## NiO<sub>4</sub>Ta (space group I4<sub>1</sub>md)
r2SCAN meta-GGA results
flatness of the equilibrium shape: 1
mean surface energy of the equilibrium shape: 1.05 J/m²

## Ge<sub>2</sub>SeTe<sub>2</sub> (space group Fdd2)
r2SCAN+rVV10 results
flatness of the equilibrium shape: 1.321

## FeNiO<sub>12</sub>V<sub>4</sub> (space group C2)
r2SCAN meta-GGA results
flatness of the equilibrium shape: 1.025

## BeHg<sub>2</sub>Te<sub>3</sub> (space group Imm2)
r2SCAN+rVV10 results
flatness of the equilibrium shape: 1.02

## Mg2NbN3 (space group Cmc21)
r2SCAN meta-GGA results
flatness of the equilibrium shape: 1.27
share of the equilibrium shape on its main form of face: 34 %
mean surface energy of the equilibrium shape: 1.709 J/m²

## Bi<sub>25</sub>O<sub>38</sub> (space group P1)
r2SCAN+rVV10 results
remark: with most of the surface rearranged
flatness of the equilibrium shape: 1.05
share of the equilibrium shape on its main form of face: 12 %

## Ba<sub>3</sub>Bi<sub>4</sub> (space group Fdd2)
r2SCAN+rVV10 results
remark: with most of the surface rearranged
flatness of the equilibrium shape: 1.05

## Mg3HgO4 (space group Pmn21)
r2SCAN meta-GGA results
flatness of the equilibrium shape: 1.076
share of the equilibrium shape on its main form of face: 21 %
mean surface energy of the equilibrium shape: 1.26 J/m²

## rhombohedral BTO (space group R3m)
r2SCAN meta-GGA results
flatness of the equilibrium shape: 1

## ordered MgTe<sub>0.5</sub>Se<sub>0.5</sub> (space group R3m)
r2SCAN+rVV10 results
flatness of the equilibrium shape: 1
mean surface energy of the equilibrium shape: 0.499 J/m²
sphericity of the equilibrium shape: 0.90

## ordered HgSe<sub>0.2</sub>S<sub>0.8</sub> (space group P3m1)
r2SCAN+rVV10 results
flatness of the equilibrium shape: 1
mean surface energy of the equilibrium shape: 0.34 J/m²

## BiNb<sub>2</sub>O<sub>6</sub> (space group C2/m)
r2SCAN meta-GGA results
flatness of the equilibrium shape: 1.82
share of the equilibrium shape on its main form of face: 39 %
mean surface energy of the equilibrium shape: 0.327 J/m²

## wurtzite zinc telluride (space group P6<sub>3</sub>mc)
r2SCAN+rVV10 results
flatness of the equilibrium shape: 1
mean surface energy of the equilibrium shape: 0.47 J/m²
lab value: ZnTe (F-43m): surface energy 0.56 J/m² ((110) face, fracture energy, fracture experiments)

## NaGdCoWO6 (space group P21)
r2SCAN meta-GGA results
flatness of the equilibrium shape: 1.29
mean surface energy of the equilibrium shape: 1.02 J/m²

## ordered Mg<sub>0.125</sub>Cd<sub>0.875</sub>O (space group P3m1)
r2SCAN meta-GGA results
flatness of the equilibrium shape: 1
mean surface energy of the equilibrium shape: 1.03 J/m²

## Zn2ScSbO6 (space group R3)
r2SCAN meta-GGA results
flatness of the equilibrium shape: 1.09

## ordered Ga<sub>0.5</sub>Al<sub>0.5</sub>As<sub>0.5</sub>P<sub>0.5</sub> (space group Pmm2)
r2SCAN+rVV10 results
flatness of the equilibrium shape: 1.01

## AlAsSeZn (space group R3m)
r2SCAN+rVV10 results
flatness of the equilibrium shape: 1
mean surface energy of the equilibrium shape: 0.78 J/m²
sphericity of the equilibrium shape: 0.905

## AlGd<sub>3</sub>O<sub>6</sub> (space group Cmc2<sub>1</sub>)
r2SCAN+rVV10 results
flatness of the equilibrium shape: 1.11
mean surface energy of the equilibrium shape: 1.48 J/m²

## CdZn4Te5 (space group P3m1)
r2SCAN+rVV10 results
flatness of the equilibrium shape: 1

## Ba2SnTe3 (space group Pnma)
r2SCAN+rVV10 results
flatness of the equilibrium shape: 1.05
sphericity of the equilibrium shape: 0.931

## KTl2CuO2 (space group Pnnm)
optB88-vdW results
remark: with most of the surface rearranged
flatness of the equilibrium shape: 1.43
elongation of the equilibrium shape: 1.39

## AsNiO<sub>3</sub> (space group P1)
r2SCAN+U results
remark: with most of the surface rearranged
flatness of the equilibrium shape: 1.21

## ordered MgTe<sub>0.8</sub>Se<sub>0.2</sub> (space group P3m1)
r2SCAN+rVV10 results
flatness of the equilibrium shape: 1
mean surface energy of the equilibrium shape: 0.54 J/m²

## CaGaO(BO3) (space group Ccc2)
r2SCAN meta-GGA results
flatness of the equilibrium shape: 1.7
share of the equilibrium shape on its main form of face: 45 %
mean surface energy of the equilibrium shape: 0.68 J/m²
formation energy of a 5 nm particle: -2.621 eV per atom

## Bi<sub>3</sub>O<sub>12</sub>SbW<sub>2</sub> (space group P1)
r2SCAN+U results
flatness of the equilibrium shape: 1.013
share of the equilibrium shape on its main form of face: 22 %

## Ba<sub>5</sub>Li<sub>2</sub>O<sub>15</sub>W<sub>3</sub> (space group P6<sub>3</sub>mc)
r2SCAN+rVV10 results
remark: with most of the surface rearranged
flatness of the equilibrium shape: 1.091
share of the equilibrium shape on its main form of face: 38 %
mean surface energy of the equilibrium shape: 0.85 J/m²
formation energy of a 5 nm particle: -2.818 eV per atom
sphericity of the equilibrium shape: 0.86

## wurtzite-stannite Cu<sub>2</sub>GeHgS<sub>4</sub>
r2SCAN+rVV10 results
flatness of the equilibrium shape: 1.248
share of the equilibrium shape on its main form of face: 45 %
mean surface energy of the equilibrium shape: 0.48 J/m²

## magnesium hafnate (MgHfO<sub>3</sub>) (space group R3c)
r2SCAN meta-GGA results
flatness of the equilibrium shape: 1
mean surface energy of the equilibrium shape: 1.87 J/m²

## Ag<sub>2</sub>SSe<sub>2</sub>Si (space group Cmc2<sub>1</sub>)
r2SCAN+rVV10 results
flatness of the equilibrium shape: 1.63
share of the equilibrium shape on its main form of face: 42 %
mean surface energy of the equilibrium shape: 0.349 J/m²

## ordered InAs<sub>0.25</sub>P<sub>0.75</sub> (space group Amm2)
r2SCAN+rVV10 results
flatness of the equilibrium shape: 1

## Ag2SnSe2S (space group Cmc21)
r2SCAN+rVV10 results
flatness of the equilibrium shape: 1.42
share of the equilibrium shape on its main form of face: 39 %
mean surface energy of the equilibrium shape: 0.354 J/m²